Relaxed structures from a DFT study of a regular O atom near the interface of SiO2 on Si(110)

They can include metastable forms and reference structures, such as a clean host or a free molecule. Learned potentials proposed many of the starting structures, and made any amorphous part.

A reaction's end (H7O73Si152, charge +1), relaxed in r2SCAN:
232
Lattice="10.8886 0 0 0 11.5491 0 -0.1241 0.8352 31.0585" pbc="T T T"
Si 1.529 4.111 0.506
Si 1.526 0.327 0.588
Si 7.993 2.223 0.613
Si 8.002 6.054 0.626
Si 2.913 2.221 0.749
Si 2.888 6.049 0.656
Si 1.461 7.899 0.659
Si 2.739 9.875 0.677
Si 6.678 4.146 0.844
Si 6.673 7.96 0.838
Si 8.287 9.641 0.814
Si 6.442 0.51 0.918
H 7.319 10.811 1.275
Si 9.534 2.198 2.441
Si 0.06 4.114 2.427
Si 0.058 0.305 2.478
Si 9.544 6.032 2.454
Si 0.08 7.908 2.579
Si 4.074 6.062 2.687
Si 3.985 9.889 2.677
Si 9.668 9.867 2.659
Si 3.995 2.279 2.808
Si 5.411 4.143 2.785
Si 5.397 8.014 2.774
Si 5.244 0.31 2.853
Si 8.198 2.206 4.447
Si 1.308 0.284 4.512
Si 1.283 4.146 4.489
Si 8.207 6.042 4.458
Si 8.195 9.896 4.532
Si 6.834 0.282 4.57
Si 6.846 4.128 4.6
Si 2.688 6.037 4.572
Si 1.338 7.95 4.57
Si 6.846 7.968 4.594
Si 2.652 9.897 4.585
Si 2.617 2.23 4.651
Si 9.51 2.2 6.42
Si 10.85 4.138 6.437
Si 9.499 6.057 6.439
Si -0.026 0.277 6.455
Si 5.442 0.275 6.482
Si 4.072 2.204 6.5
Si 5.452 4.119 6.499
Si 4.082 6.037 6.472
Si -0.026 7.97 6.483
Si 5.44 7.97 6.491
Si 4.073 9.899 6.472
Si 9.512 9.902 6.482
Si 1.353 0.271 8.378
Si 6.785 0.273 8.41
Si 2.711 2.199 8.412
Si 8.147 2.196 8.357
Si 1.347 4.123 8.358
Si 6.79 4.119 8.421
Si 2.714 6.045 8.39
Si 8.136 6.052 8.368
Si 1.355 7.97 8.397
Si 6.778 7.973 8.425
Si 2.716 9.896 8.405
Si 8.14 9.895 8.399
Si 4.061 2.195 10.337
Si 9.514 2.191 10.278
Si -0.021 4.123 10.282
Si 5.422 4.119 10.336
Si 4.065 6.046 10.32
Si 9.51 6.05 10.283
Si -0.009 7.968 10.323
Si 4.062 9.893 10.345
Si 9.517 9.889 10.31
Si -0.015 11.815 10.304
Si 5.42 11.818 10.329
Si 5.423 7.972 10.353
Si 2.682 2.191 12.242
Si 8.146 2.187 12.2
Si 1.335 4.125 12.212
Si 6.792 4.119 12.246
Si 2.701 6.046 12.235
Si 8.149 6.047 12.209
Si 8.162 9.889 12.236
Si 1.334 11.808 12.242
Si 6.793 11.804 12.236
Si 1.34 7.969 12.265
Si 6.79 7.977 12.278
Si 2.701 9.893 12.275
Si 4.072 2.173 14.135
Si 9.522 2.183 14.103
Si -0.026 4.114 14.132
Si 4.086 6.059 14.141
Si 9.502 6.05 14.129
Si 5.414 4.103 14.161
Si -0.019 7.966 14.199
Si 5.419 7.985 14.211
Si 4.041 9.894 14.226
Si 9.501 9.882 14.174
Si -0.021 11.806 14.171
Si 5.421 11.812 14.151
Si 8.209 2.188 16.033
Si 1.458 4.094 15.963
Si 8.073 6.04 15.993
Si 2.715 6.054 16.035
Si 2.77 2.153 16.075
Si 6.784 4.083 16.068
Si 8.079 9.895 16.057
Si 1.324 11.836 16.113
Si 6.783 11.843 16.063
Si 1.302 7.956 16.165
Si 6.707 7.977 16.193
Si 2.67 9.887 16.178
Si 9.5 5.928 17.816
Si 9.632 2.316 17.936
Si 0.17 4.18 17.863
Si 4.116 2.167 18.022
Si 5.45 4.097 18.025
Si 4.026 5.971 17.977
Si 10.682 7.95 18.014
Si 9.419 9.948 17.962
Si 5.454 11.784 18.006
Si -0.049 11.808 18.051
Si 5.283 7.925 18.156
Si 3.99 9.96 18.165
O 8.581 2.748 19.136
O 8.582 5.505 19.129
H 3.207 2.171 19.209
O 0.995 4.322 19.3
O 3.085 5.937 19.326
O 6.429 11.696 19.332
O 6.363 4.121 19.408
O 8.531 10.071 19.352
O 0.858 11.595 19.411
O 3.126 10.265 19.549
O 6.097 7.655 19.585
Si 7.951 4.129 19.715
Si 1.895 5.318 20.217
Si 0.277 7.911 20.303
Si 7.432 10.833 20.255
Si 1.767 10.646 20.364
O 1.023 6.548 20.8
O 1.056 9.255 20.775
H 9.836 7.937 20.943
Si 6.106 8.171 21.111
O 6.659 9.691 21.106
O 8.3 4.115 21.268
O 8.095 11.877 21.296
O 2.494 4.494 21.46
O 1.971 11.448 21.742
O 4.619 8.206 21.772
O 6.972 7.19 22.089
O 3.119 2.089 22.385
O 4.956 3.986 22.362
Si 3.363 3.681 22.523
Si 8.743 4.596 22.723
Si 7.707 0.833 22.782
O 6.613 2.013 22.783
O 9.194 6.16 22.801
Si 2.098 0.968 22.945
O 9.987 3.722 23.244
Si 8.095 7.261 23.27
O 0.721 1.681 23.414
Si 6.094 3.417 23.379
Si 4.436 8.33 23.376
O 8.41 8.856 23.444
O 9.038 1.279 23.556
O 7.384 4.372 23.6
O 7.023 11.166 23.567
O 3.186 9.262 23.751
Si 10.226 2.285 23.952
O 4.122 6.857 23.998
O 5.805 8.93 24.02
O 2.94 4.051 24.057
Si 7.219 9.709 24.182
O 2.682 11.763 24.262
H 0.386 9.189 24.417
O 0.77 10.042 24.625
Si 2.37 10.246 24.745
O 5.357 3.282 24.83
O 7.82 6.839 24.836
Si 3.907 3.805 25.339
Si 3.623 6.704 25.534
O 10.151 2.521 25.567
O 2.026 7.002 25.65
O 7.569 9.921 25.752
O 10.3 7.137 25.886
O 9.076 4.869 26.117
O 3.999 5.237 26.104
Si 8.82 6.465 26.053
H 6.644 0.726 26.212
O 3.284 2.684 26.313
O 2.843 9.996 26.285
O 4.404 7.847 26.363
Si 9.482 3.427 26.723
Si 0.807 7.036 26.704
Si 6.743 10.917 26.74
Si 4.069 9.274 27.049
O 5.284 10.306 26.977
O 8.145 2.783 27.396
O 8.17 7.03 27.422
O 1.388 1.289 27.566
O 0.91 5.736 27.637
Si 2.657 2.27 27.722
O 0.948 8.283 27.714
O 10.484 3.575 27.995
O 7.458 10.948 28.198
O 9.867 12.055 28.337
O 2.182 3.605 28.519
O 3.739 1.466 28.638
Si 0.806 4.456 28.589
O 3.854 8.882 28.616
O 9.632 9.454 28.564
Si 7.467 3.344 28.749
O 7.392 4.942 28.715
Si 0.546 12.122 28.737
O 5.943 2.824 28.836
Si 7.441 6.542 28.765
O 5.935 7.138 28.851
Si 0.315 9.18 28.871
O 1.089 10.605 28.925
Si 8.899 10.865 28.855
Si 4.774 7.984 29.601
Si 4.811 2.062 29.675
O 8.31 2.891 30.081
O 0.558 4.885 30.135
O 8.321 6.972 30.079
O 0.674 1.333 30.167
O 3.802 6.98 30.425
O 0.425 8.53 30.35
O 8.76 11.02 30.476
O 5.559 0.924 30.586
O 5.535 8.995 30.62
H 3.569 10.707 30.603
O 4.049 3.036 30.721
H 5.616 5.026 30.756

A reaction's end (H7O73Si152, charge +1), relaxed in r2SCAN:
232
Lattice="10.8886 0 0 0 11.5491 0 -0.1241 0.8352 31.0585" pbc="T T T"
Si 1.518 4.104 0.531
Si 1.517 0.321 0.593
Si 8.01 6.108 0.63
Si 7.928 2.175 0.698
Si 2.895 6.03 0.698
Si 1.48 7.889 0.692
Si 2.744 9.874 0.696
Si 2.905 2.218 0.766
Si 6.694 4.168 0.834
Si 6.711 8.049 0.782
Si 6.553 0.281 0.94
Si 8 10.015 0.897
Si 0.045 4.131 2.438
Si 0.044 0.319 2.488
Si 9.524 2.215 2.466
Si 9.537 6.053 2.46
Si 0.026 7.958 2.557
Si 9.587 9.92 2.608
Si 4.105 6.058 2.701
Si 5.418 8.028 2.738
Si 3.987 9.889 2.699
Si 5.289 0.277 2.845
Si 4.03 2.245 2.8
Si 5.426 4.129 2.779
Si 1.311 0.293 4.513
Si 8.196 2.206 4.472
Si 1.297 4.152 4.482
Si 8.2 6.053 4.46
Si 1.308 7.972 4.549
Si 8.194 9.912 4.545
Si 6.828 0.284 4.599
Si 2.635 2.23 4.637
Si 6.848 4.131 4.603
Si 2.679 6.062 4.561
Si 6.842 7.983 4.582
Si 2.643 9.901 4.592
Si 9.515 2.207 6.432
Si 10.858 4.143 6.432
Si 9.5 6.061 6.436
Si -0.022 0.284 6.458
Si 5.434 0.284 6.499
Si 4.068 2.213 6.502
Si 5.443 4.132 6.495
Si 4.072 6.054 6.467
Si -0.026 7.974 6.483
Si 5.438 7.981 6.483
Si 4.067 9.906 6.478
Si 9.519 9.907 6.486
Si 1.356 0.279 8.381
Si 6.785 0.281 8.418
Si 2.71 2.208 8.415
Si 8.146 2.206 8.362
Si 1.348 4.133 8.359
Si 6.786 4.129 8.418
Si 2.716 6.054 8.392
Si 8.137 6.058 8.366
Si 1.355 7.976 8.397
Si 6.779 7.981 8.418
Si 2.716 9.902 8.411
Si 8.141 9.903 8.399
Si 4.063 2.202 10.338
Si 9.514 2.2 10.28
Si -0.02 4.131 10.282
Si 5.424 4.127 10.338
Si 4.068 6.053 10.321
Si 9.51 6.057 10.283
Si -0.009 7.975 10.323
Si 5.427 7.979 10.35
Si 4.065 9.9 10.348
Si 9.519 9.897 10.31
Si -0.014 11.823 10.305
Si 5.423 11.825 10.336
Si 2.685 2.198 12.244
Si 8.149 2.194 12.203
Si 1.337 4.132 12.211
Si 6.795 4.125 12.248
Si 2.704 6.053 12.236
Si 8.152 6.054 12.21
Si 8.165 9.896 12.236
Si 1.337 11.815 12.242
Si 6.797 11.811 12.242
Si 1.342 7.976 12.265
Si 6.793 7.984 12.275
Si 2.704 9.899 12.277
Si 4.076 2.179 14.137
Si 9.526 2.188 14.104
Si -0.022 4.12 14.132
Si 4.091 6.064 14.141
Si 9.506 6.057 14.128
Si 5.418 4.109 14.163
Si -0.015 7.972 14.199
Si 5.422 7.992 14.209
Si 4.044 9.901 14.228
Si 9.505 9.888 14.174
Si -0.016 11.812 14.173
Si 5.425 11.818 14.156
Si 8.211 2.191 16.032
Si 1.465 4.099 15.961
Si 8.076 6.047 15.992
Si 2.723 6.057 16.037
Si 2.777 2.158 16.079
Si 6.79 4.088 16.071
Si 8.082 9.9 16.056
Si 1.331 11.841 16.116
Si 6.784 11.846 16.071
Si 1.311 7.96 16.163
Si 6.709 7.983 16.19
Si 2.677 9.892 16.183
Si 9.506 5.932 17.81
Si 9.636 2.317 17.929
Si 0.174 4.182 17.857
Si 4.122 2.175 18.028
Si 5.462 4.102 18.032
Si 4.033 5.973 17.978
Si 10.69 7.952 18.01
Si 9.424 9.949 17.957
Si 5.454 11.786 18.017
Si -0.046 11.811 18.051
Si 5.288 7.928 18.156
Si 3.988 9.961 18.175
O 8.582 2.748 19.128
O 8.592 5.509 19.127
H 3.212 2.183 19.213
O 0.996 4.326 19.296
O 3.094 5.933 19.33
O 8.534 10.064 19.349
O 6.431 11.694 19.343
O 6.374 4.129 19.418
O 0.854 11.596 19.419
O 6.113 7.655 19.579
O 3.114 10.254 19.561
Si 7.965 4.131 19.711
Si 1.899 5.316 20.214
Si 0.274 7.902 20.298
Si 7.439 10.825 20.253
Si 1.754 10.64 20.369
O 1.033 6.549 20.8
O 1.03 9.256 20.794
H 9.83 7.912 20.933
Si 6.117 8.164 21.106
O 6.67 9.685 21.111
O 8.34 4.108 21.26
O 8.114 11.864 21.295
O 2.489 4.481 21.455
O 4.625 8.195 21.759
O 1.941 11.431 21.762
O 6.982 7.184 22.087
O 4.955 3.965 22.341
O 3.112 2.074 22.385
Si 3.361 3.668 22.513
Si 8.755 4.59 22.721
Si 7.714 0.821 22.775
O 6.626 2.006 22.768
O 9.202 6.154 22.812
Si 2.096 0.958 22.956
O 9.984 3.71 23.268
Si 8.095 7.247 23.278
O 0.719 1.665 23.438
Si 6.099 3.409 23.358
Si 4.43 8.319 23.361
O 8.412 8.843 23.46
O 9.043 1.255 23.564
O 7.381 4.372 23.574
O 7.02 11.156 23.556
O 3.193 9.27 23.733
H 0.36 9.614 23.941
Si 10.221 2.271 23.97
O 2.948 4.039 24.048
O 4.094 6.849 23.978
O 5.8 8.915 24.01
Si 7.208 9.698 24.172
O 2.675 11.741 24.267
O 5.37 3.275 24.812
O 7.793 6.812 24.834
O 0.792 9.884 24.754
Si 2.377 10.22 24.759
Si 3.924 3.8 25.326
Si 3.614 6.695 25.521
O 10.137 2.489 25.587
O 2.024 6.997 25.674
O 7.539 9.926 25.747
O 10.269 7.043 25.863
O 8.995 4.804 26.122
O 4.01 5.232 26.087
Si 8.784 6.407 26.051
H 6.544 0.715 26.18
O 3.316 2.679 26.306
O 4.423 7.837 26.326
O 2.856 9.98 26.296
Si 9.47 3.394 26.747
Si 0.771 7.035 26.687
Si 6.698 10.916 26.722
Si 4.064 9.229 27.062
O 5.282 10.262 27.055
O 8.146 6.976 27.427
O 8.168 2.716 27.464
O 1.451 1.279 27.564
Si 2.7 2.289 27.726
O 0.906 5.772 27.673
O 0.817 8.318 27.664
O 10.497 3.583 27.992
O 7.478 10.999 28.153
O 9.936 12.047 28.228
O 2.191 3.622 28.497
O 3.776 1.497 28.648
Si 0.815 4.471 28.594
O 3.83 8.775 28.606
Si 0.605 12.106 28.715
Si 7.505 3.289 28.822
O 7.547 4.888 28.838
Si 7.467 6.496 28.802
O 9.593 9.481 28.779
Si 8.923 10.925 28.768
O 5.957 2.863 28.893
O 5.931 7.026 28.875
Si 0.312 9.163 28.911
O 1.1 10.581 28.919
Si 4.78 7.915 29.606
Si 4.821 2.084 29.725
O 0.565 4.866 30.147
O 8.34 7.01 30.082
O 0.641 1.296 30.161
O 8.307 2.707 30.153
O 0.505 8.47 30.345
H 8.755 0.864 30.399
O 8.738 11.419 30.411
O 3.808 6.948 30.464
O 5.537 0.927 30.603
O 5.557 8.974 30.559
H 3.566 10.699 30.614
O 4.019 3.072 30.721
H 5.617 5.032 30.759

A reaction's end (H7O73Si152, charge +1), relaxed in r2SCAN:
232
Lattice="10.8886 0 0 0 11.5491 0 -0.1241 0.8352 31.0585" pbc="T T T"
Si 1.512 4.073 0.52
Si 1.518 0.315 0.579
Si 7.953 2.112 0.619
Si 7.982 5.945 0.636
Si 1.443 7.886 0.639
Si 2.919 2.193 0.749
Si 2.849 6.016 0.661
Si 2.725 9.858 0.672
Si 6.575 0.216 0.83
Si 6.655 4.044 0.838
H 7.67 8.728 0.842
Si 8.272 10.2 0.812
Si 6.478 7.691 0.936
Si 9.511 2.188 2.439
Si 0.037 4.103 2.429
Si 0.078 0.33 2.501
Si 9.525 6.027 2.454
Si 0.017 7.94 2.528
Si 4.039 6.006 2.695
Si 3.955 9.897 2.682
Si 9.636 9.934 2.665
Si 5.335 0.239 2.779
Si 4.042 2.2 2.785
Si 5.403 4.103 2.785
Si 5.303 7.993 2.864
Si 1.313 0.289 4.531
Si 8.19 2.187 4.453
Si 1.281 4.112 4.48
Si 8.191 6.025 4.458
Si 1.296 7.952 4.53
Si 8.187 9.9 4.548
Si 6.822 0.267 4.579
Si 2.651 2.208 4.632
Si 6.836 4.108 4.6
Si 2.644 6.026 4.569
Si 6.843 7.959 4.61
Si 2.63 9.891 4.59
Si 9.497 2.189 6.426
Si 10.848 4.116 6.432
Si 9.498 6.043 6.432
Si 5.427 0.269 6.483
Si 10.855 0.271 6.463
Si 4.068 2.201 6.504
Si 5.44 4.119 6.497
Si 4.064 6.036 6.462
Si 5.432 7.965 6.501
Si 10.856 7.96 6.472
Si 4.06 9.89 6.473
Si 9.509 9.89 6.49
Si 1.348 0.267 8.383
Si 6.776 0.267 8.408
Si 2.704 2.195 8.414
Si 8.135 2.192 8.36
Si 1.34 4.118 8.358
Si 6.781 4.119 8.419
Si 2.708 6.04 8.389
Si 8.135 6.046 8.365
Si 1.348 7.964 8.39
Si 6.775 7.967 8.431
Si 2.709 9.89 8.408
Si 8.135 9.891 8.403
Si 4.058 2.194 10.337
Si 9.507 2.191 10.279
Si -0.025 4.122 10.282
Si 5.418 4.119 10.337
Si 4.061 6.045 10.319
Si 9.506 6.049 10.283
Si -0.013 7.968 10.319
Si 4.058 9.891 10.345
Si 9.513 9.889 10.313
Si -0.019 11.815 10.307
Si 5.416 11.816 10.33
Si 5.42 7.97 10.358
Si 2.681 2.194 12.243
Si 8.144 2.19 12.204
Si 1.333 4.127 12.212
Si 6.79 4.122 12.247
Si 2.699 6.049 12.235
Si 8.148 6.05 12.209
Si 8.16 9.892 12.239
Si 1.332 11.811 12.244
Si 6.791 11.807 12.237
Si 1.338 7.972 12.262
Si 6.788 7.979 12.282
Si 2.7 9.895 12.276
Si 4.072 2.179 14.136
Si 9.522 2.189 14.106
Si -0.025 4.12 14.133
Si 4.086 6.065 14.14
Si 9.503 6.056 14.127
Si 5.414 4.109 14.162
Si -0.019 7.973 14.198
Si 5.419 7.991 14.216
Si 4.041 9.901 14.227
Si 9.502 9.888 14.176
Si -0.021 11.812 14.174
Si 5.421 11.818 14.153
Si 8.21 2.197 16.037
Si 1.461 4.103 15.964
Si 8.075 6.05 15.992
Si 2.718 6.063 16.035
Si 2.772 2.162 16.078
Si 6.785 4.093 16.07
Si 8.082 9.904 16.059
Si 1.325 11.846 16.116
Si 6.785 11.851 16.065
Si 1.305 7.965 16.164
Si 6.71 7.986 16.197
Si 2.673 9.896 16.181
Si 9.505 5.941 17.812
Si 9.633 2.328 17.939
Si 0.173 4.191 17.863
Si 4.12 2.179 18.025
Si 5.453 4.109 18.029
Si 4.03 5.985 17.976
Si 10.688 7.961 18.015
Si 9.422 9.958 17.962
Si 5.458 11.796 18.01
Si -0.048 11.82 18.054
Si 5.287 7.937 18.163
Si 3.993 9.972 18.168
O 8.586 2.765 19.141
O 8.584 5.522 19.124
H 3.21 2.183 19.211
O 0.998 4.336 19.299
O 3.083 5.958 19.321
O 6.435 11.708 19.334
O 6.368 4.136 19.411
O 8.532 10.077 19.352
O 0.86 11.607 19.414
O 6.094 7.669 19.596
O 3.128 10.278 19.551
Si 7.956 4.147 19.716
Si 1.898 5.333 20.215
Si 0.28 7.923 20.305
Si 7.438 10.843 20.256
Si 1.77 10.658 20.366
O 1.025 6.56 20.803
O 1.058 9.267 20.778
H 9.838 7.948 20.943
Si 6.106 8.189 21.121
O 6.665 9.707 21.112
O 8.311 4.144 21.268
O 8.107 11.883 21.296
O 2.507 4.508 21.451
O 1.975 11.462 21.744
O 4.62 8.235 21.783
O 6.969 7.209 22.104
O 3.131 2.103 22.375
O 4.971 3.999 22.351
Si 3.377 3.695 22.512
Si 8.753 4.618 22.726
Si 7.721 0.846 22.78
O 6.629 2.028 22.768
O 9.195 6.183 22.814
Si 2.11 0.986 22.942
O 9.999 3.744 23.242
Si 8.092 7.279 23.285
O 0.737 1.705 23.415
Si 6.107 3.428 23.369
Si 4.438 8.353 23.387
O 9.055 1.297 23.545
O 8.407 8.872 23.465
O 7.394 4.385 23.6
O 7.037 11.189 23.581
O 3.179 9.273 23.765
Si 10.238 2.305 23.948
O 2.956 4.069 24.044
O 4.132 6.874 23.997
O 5.801 8.961 24.038
Si 7.22 9.731 24.2
O 2.699 11.784 24.259
H 0.381 9.23 24.448
O 0.778 10.079 24.652
O 5.368 3.284 24.817
O 7.811 6.849 24.847
Si 2.38 10.274 24.756
Si 3.921 3.812 25.326
Si 3.618 6.702 25.525
O 10.151 2.536 25.562
O 2.013 6.961 25.626
O 7.57 9.939 25.77
O 10.286 7.145 25.903
O 9.064 4.875 26.126
O 4.019 5.241 26.095
Si 8.808 6.47 26.066
H 6.622 0.723 26.273
O 3.291 2.693 26.293
O 2.868 10.034 26.293
O 4.373 7.848 26.371
Si 9.478 3.431 26.724
Si 0.808 7.032 26.695
Si 6.747 10.91 26.787
O 5.305 10.27 27.043
Si 4.061 9.273 27.068
O 8.146 2.78 27.399
O 8.144 7.027 27.434
O 1.401 1.303 27.547
Si 2.669 2.285 27.706
O 0.892 5.758 27.664
O 1 8.303 27.665
O 10.487 3.576 27.99
O 7.485 10.932 28.236
O 9.897 12.048 28.28
O 2.189 3.621 28.498
O 9.673 9.444 28.509
O 3.746 1.475 28.613
Si 0.805 4.457 28.59
O 3.828 8.863 28.631
O 7.414 4.929 28.744
Si 0.567 12.126 28.714
Si 7.474 3.327 28.764
Si 7.416 6.529 28.772
O 5.894 7.095 28.846
Si 0.355 9.181 28.832
Si 8.954 10.854 28.832
O 5.948 2.823 28.853
O 1.117 10.612 28.909
Si 4.721 7.922 29.594
Si 4.811 2.043 29.675
O 8.316 2.857 30.088
O 0.552 4.854 30.143
O 8.267 6.992 30.096
O 0.674 1.328 30.153
O 0.467 8.502 30.296
O 3.741 6.919 30.404
O 5.52 0.86 30.532
O 8.921 10.997 30.457
H 3.564 10.687 30.607
O 4.033 3.02 30.706
O 5.477 8.888 30.677
H 5.592 4.985 30.755

A reaction's end (H7O73Si152, charge +1), relaxed in r2SCAN:
232
Lattice="10.8886 0 0 0 11.5491 0 -0.1241 0.8352 31.0585" pbc="T T T"
Si 1.509 4.086 0.512
Si 1.519 0.312 0.626
Si 7.947 2.151 0.602
Si 2.822 6.047 0.643
Si 7.959 6.053 0.643
Si 1.407 7.927 0.674
Si 2.739 9.865 0.714
Si 6.653 0.2 0.769
Si 2.917 2.199 0.751
Si 6.661 4.108 0.829
Si 6.637 7.968 0.895
Si 8.007 9.852 0.9
Si 9.5 2.191 2.428
Si 0.034 4.099 2.425
Si 0.021 0.299 2.493
Si 9.517 6.019 2.452
Si -0.002 7.935 2.57
Si 9.561 9.9 2.639
Si 5.38 0.219 2.731
Si 4.025 6.026 2.679
Si 3.999 9.873 2.7
Si 4.068 2.183 2.768
Si 5.388 4.114 2.764
Si 5.349 7.963 2.808
Si 8.179 2.19 4.444
Si 1.294 0.271 4.513
Si 1.289 4.103 4.468
Si 8.187 6.026 4.461
Si 1.304 7.954 4.546
Si 6.82 0.262 4.569
Si 2.651 2.185 4.605
Si 6.822 4.114 4.586
Si 2.645 6.023 4.561
Si 6.825 7.95 4.607
Si 2.639 9.891 4.585
Si 8.172 9.885 4.564
Si 9.492 2.187 6.417
Si 10.852 4.108 6.423
Si 9.5 6.035 6.429
Si 5.425 0.265 6.475
Si 10.851 0.267 6.457
Si 4.058 2.191 6.491
Si 5.431 4.111 6.488
Si 4.056 6.03 6.46
Si 5.422 7.957 6.5
Si 10.854 7.956 6.479
Si 4.056 9.887 6.475
Si 9.508 9.885 6.494
Si 1.342 0.264 8.38
Si 6.773 0.264 8.402
Si 2.701 2.19 8.407
Si 8.133 2.189 8.355
Si 1.337 4.112 8.355
Si 6.776 4.114 8.411
Si 2.703 6.035 8.388
Si 8.133 6.039 8.361
Si 1.347 7.96 8.394
Si 6.771 7.961 8.427
Si 2.705 9.888 8.408
Si 8.13 9.887 8.404
Si 4.055 2.19 10.331
Si 9.503 2.188 10.277
Si -0.029 4.118 10.28
Si 5.416 4.116 10.333
Si 4.058 6.04 10.318
Si 9.502 6.045 10.281
Si -0.017 7.964 10.321
Si 4.056 9.889 10.345
Si 9.509 9.886 10.313
Si -0.024 11.812 10.305
Si 5.415 11.814 10.326
Si 5.418 7.966 10.355
Si 2.679 2.191 12.24
Si 8.142 2.188 12.204
Si 1.329 4.125 12.21
Si 6.788 4.119 12.244
Si 2.696 6.046 12.235
Si 8.145 6.048 12.209
Si 8.157 9.889 12.24
Si 1.329 11.809 12.242
Si 6.788 11.805 12.236
Si 1.335 7.97 12.263
Si 6.785 7.977 12.281
Si 2.697 9.893 12.277
Si 4.07 2.178 14.134
Si 9.519 2.187 14.109
Si -0.027 4.119 14.134
Si 4.083 6.063 14.14
Si 9.5 6.055 14.128
Si 5.412 4.108 14.16
Si -0.021 7.971 14.2
Si 5.416 7.99 14.216
Si 4.038 9.9 14.229
Si 9.498 9.887 14.177
Si -0.023 11.811 14.174
Si 5.419 11.817 14.153
Si 8.206 2.196 16.042
Si 1.459 4.104 15.965
Si 2.719 6.063 16.038
Si 8.074 6.05 15.995
Si 2.77 2.162 16.077
Si 6.784 4.092 16.069
Si 8.078 9.903 16.061
Si 1.324 11.846 16.117
Si 6.779 11.85 16.068
Si 1.305 7.965 16.165
Si 6.706 7.986 16.198
Si 2.673 9.896 16.186
Si 9.503 5.942 17.816
Si 9.631 2.331 17.944
Si 0.172 4.192 17.865
Si 4.116 2.181 18.025
Si 5.454 4.109 18.026
Si 4.032 5.985 17.979
Si 10.687 7.964 18.015
Si 9.42 9.961 17.962
Si 5.453 11.796 18.016
Si -0.051 11.822 18.053
Si 5.289 7.938 18.169
Si 3.989 9.97 18.179
O 8.586 5.524 19.132
H 3.207 2.188 19.211
O 8.594 2.768 19.157
O 0.996 4.337 19.303
O 3.09 5.95 19.329
O 6.434 11.716 19.34
O 6.368 4.135 19.409
O 8.535 10.084 19.357
O 0.853 11.605 19.418
O 6.106 7.673 19.599
O 3.116 10.268 19.565
Si 7.955 4.15 19.721
Si 1.9 5.33 20.217
Si 0.278 7.919 20.303
Si 7.439 10.851 20.258
Si 1.757 10.656 20.372
O 1.032 6.563 20.805
O 1.036 9.272 20.801
H 9.835 7.934 20.94
Si 6.122 8.193 21.123
O 6.669 9.715 21.118
O 8.291 4.156 21.278
O 8.109 11.887 21.303
O 2.502 4.502 21.457
O 4.639 8.229 21.791
O 1.947 11.46 21.758
O 6.995 7.226 22.11
O 3.131 2.1 22.391
O 4.969 3.999 22.36
Si 3.375 3.696 22.521
Si 8.744 4.626 22.733
Si 7.723 0.852 22.786
O 6.64 2.039 22.777
O 9.207 6.185 22.821
Si 2.105 0.988 22.951
O 9.986 3.741 23.241
Si 8.119 7.295 23.291
O 0.733 1.707 23.432
Si 6.106 3.434 23.381
Si 4.462 8.349 23.394
O 8.43 8.895 23.466
O 9.062 1.284 23.556
O 7.388 4.398 23.617
O 7.034 11.199 23.591
O 3.21 9.281 23.766
Si 10.231 2.311 23.957
O 4.162 6.872 24.01
O 5.825 8.956 24.049
H 0.358 9.629 23.964
O 2.954 4.073 24.052
Si 7.234 9.74 24.204
O 2.676 11.763 24.261
O 5.359 3.27 24.825
O 0.801 9.901 24.771
Si 2.383 10.247 24.766
O 7.845 6.876 24.855
Si 3.915 3.808 25.336
Si 3.639 6.697 25.534
O 10.138 2.547 25.569
O 2.034 6.947 25.617
O 7.586 9.959 25.777
O 10.301 7.181 25.966
O 9.086 4.902 26.144
O 4.037 5.235 26.104
Si 8.825 6.499 26.09
O 3.26 2.693 26.295
O 2.851 10.03 26.308
H 6.679 0.747 26.359
O 4.376 7.854 26.384
Si 9.471 3.448 26.732
Si 0.842 7.003 26.695
Si 6.744 10.905 26.796
O 5.288 10.297 26.997
Si 4.057 9.279 27.076
O 8.126 2.804 27.386
O 8.127 7.055 27.439
O 1.356 1.314 27.561
O 0.903 5.681 27.599
Si 2.652 2.272 27.712
O 1.127 8.184 27.774
O 10.47 3.549 28.011
O 9.762 9.396 28.316
O 7.472 10.837 28.269
O 9.853 12.014 28.424
O 2.179 3.593 28.527
O 3.74 1.457 28.599
Si 0.798 4.434 28.59
O 3.847 8.907 28.642
O 7.39 4.955 28.728
Si 8.967 10.718 28.747
Si 0.565 12.119 28.745
O 5.928 2.837 28.832
Si 7.452 3.355 28.752
Si 7.406 6.554 28.783
Si 0.42 9.169 28.793
O 1.15 10.608 28.838
O 5.892 7.131 28.863
Si 4.742 7.98 29.628
Si 4.807 2.037 29.662
O 8.309 2.893 30.066
O 0.549 4.875 30.13
O 8.279 7.019 30.09
O 0.676 1.283 30.188
O 3.735 6.98 30.411
O 0.287 8.704 30.36
O 5.548 0.861 30.498
O 8.947 10.473 30.47
H 3.536 10.691 30.614
O 4.019 3 30.694
O 5.499 8.966 30.663
H 9.613 9.76 30.653
H 5.586 5.017 30.75
